- (0 1 0)-oriented Co2YLa surface in Amm2, orthorhombic, thickness t = 10.0 Å: PET-OMat-S (machine-learned potential) surface formation energy 1.04 J/m^2
- tetragonal silicon disulfide, bismuth substituting for silicon, substituted fraction x = 1/16: WC (remark: doubtful: it includes the strain energy of another functional's geometry) substitution energy 2.65 eV
- CoIrGe4 in P4/mmm, tetragonal: LDA density of states within about 0.2 eV of the Fermi energy 0.414 states/eV per atom
- Ga9Zn3Sr in P-1, triclinic, neutral vacant gallium site (12-fold site), 26 atoms per supercell, pure elements as reference: r2SCAN+SOC (remark: doubtful: it includes the strain energy of another functional's geometry) ΔEf 0.04 eV
- TiSn2TaS8 in P2/m: r2SCAN+D3(BJ)-ATM average volume per atom 21.9 Å³ per atom
- AuY2Si2, (100) film, approximately 10 Å thick, indexed in the ordered unit cell, with La on the outermost Y sites: LDA work function φ 2.78 eV
- inverse spinel NFO in Imma, orthorhombic, neutral vacant iron site (4-fold site), 28-atom supercell: r2SCAN calculated energy separation between the highest filled and lowest empty states 0.000 eV
- Ga2V3HfN2 in P3m1, trigonal, neutral vanadium-on-hafnium antisite, 32 atoms per supercell, pure elements as reference: rVV10 (remark: doubtful: it includes the strain energy of another functional's geometry) ΔEf 0.13 eV
- Hf6CN5 in P2/m, monoclinic, neutral vacant nitrogen site (site 1 of 3), 24-atom supercell: OFR2 density of states within about 0.4 eV of the Fermi energy 0.300 states/eV per atom
- FeNb2O6 in C2/m, (010) surface, 5.6 Å film: LDA+U (remark: doubtful: it includes the strain energy of another functional's geometry) surface formation energy 1.18 J/m^2
- In2AlP3 in P21, neutral P vacancy (next to 3 Al and 1 In), 24-atom cell, from the pure elements: LDA (remark: doubtful: it includes the strain energy of another functional's geometry) ΔEf 3.61 eV
- (1 1 0)-oriented AlAuS2 surface in P2/c, monoclinic, thickness t = 12.6 Å: HISS electron affinity χ 4.90 eV
- Be2Si2PAs3 in C2, monoclinic: r2SCAN+D3(BJ) (remark: doubtful: it includes the strain energy of another functional's geometry) E_form -0.33 eV/atom
- VNb3Ta2C3 in P3m1, trigonal, neutral niobium-on-tantalum antisite (site 2 of 2), 36-atom supercell: LDA density of states within about 0.4 eV of the Fermi energy 0.505 states/eV per atom
- (1 1 0)-oriented Ge3C2 surface in Imm2, orthorhombic, thickness t = 8.1 Å: HISS+SOC calculated bandgap 0.59 eV
- (10-10)-oriented HfSc2B6 surface in P6/mmm, hexagonal, thickness t = 18.8 Å: mBEEF (remark: doubtful: it includes the strain energy of another functional's geometry) surface formation energy 3.06 J/m^2
- CuPd2Mg in P4/mmm, tetragonal, neutral vacant palladium site, 32 atoms per supercell, pure elements as reference: mBEEF (remark: doubtful: it includes the strain energy of another functional's geometry) ΔEf 1.52 eV
- YScInN3 in P2/m: HSE06 calculated largest Eg near the Fermi energy 2.160 eV, calculated energy separation between the highest filled and lowest empty states 2.160 eV
- RhZnF6 in R-3, rhombohedral, antimony substituting for rhodium, substituted fraction x = 1/4: HSE06 (remark: doubtful: the k-mesh, or the interpolation on it, may be too coarse) calculated energy separation between the highest filled and lowest empty states 0.056 eV
- (11-20)-oriented Zn2HgSe2Te surface in P3m1, trigonal, thickness t = 8.4 Å: r2SCAN+rVV10 surface formation energy 0.36 J/m^2
- YSrSb in I4/mmm, tetragonal: r2SCAN E_form -1.00 eV/atom
- L12 Pt3Mn in Pm-3m, cubic, cobalt substituting for manganese, Co doping level: 25%: LDA density of states within about 0.4 eV of the Fermi energy 1.079 states/eV per atom, spin polarisation in the vicinity of the Fermi level -0.33 %, total spin moment per cell 15.28 Bohr magnetons, maximum spin magnetic moment on a single atom 3.507 Bohr magnetons
- CoFeSc4Si2Ge2 in Cm, monoclinic: vdW-DF3-opt2 density of states within about 0.4 eV of the Fermi energy 0.664 states/eV per atom, E_mix (ref. Sc2FeSiGe and Sc2CoSiGe, both C2/m) 0.135 meV per atom
- Al5Ni2Pt2Ru in P4mm, tetragonal, tin substituting for aluminum (site 2 of 5), Sn doping level: 4%: HSE06 density of states within about 0.4 eV of the Fermi energy 0.257 states/eV per atom
- Fe15Mn in Pm-3m, cubic, neutral vacant iron site (site 1 of 4), 32-atom supercell, Fe-rich conditions: PBEsol ΔEf 2.41 eV
- ZnCu2AuY4 in R-3m, rhombohedral: PET-OMAD-S (machine-learned potential) average volume per atom 21.2 Å³ per atom
- Sn2Pd9Hf in P4/mmm, tetragonal, antimony substituting for tin, substituted fraction x = 1/4: r2SCAN density of states within about 0.4 eV of the Fermi energy 0.259 states/eV per atom
- AcZnAsO in P4/nmm, (100) surface, 4.1 Å film: r2SCAN VBM depth below vacuum 4.29 eV
- (1 1 0)-oriented Ni4SrP2 surface in Cmmm, orthorhombic, thickness t = 14.9 Å: PBEsol density of states within about 0.2 eV of the Fermi energy 0.809 states/eV per atom
- nickel aluminum oxide in I41/amd, tetragonal, phosphorus substituting for aluminum, substituted fraction x = 1/8: PBEsol a 5.711 Å, lattice parameter c 8.003 Å, average of the 6 shortest interatomic distances from the doping site 1.736 Å, ΔV/V (per-atom volumes) -0.654 %
- (1 0 0)-oriented Ga5N2P3 surface in Imm2, orthorhombic, thickness t = 7.1 Å: MACE-MPA-0 (machine-learned potential) surface formation energy 0.59 J/m^2
- ZnInNO in Pca21, (100) surface, 8.8 Å film: r2SCAN+D3(BJ)-ATM surface formation energy 1.37 J/m^2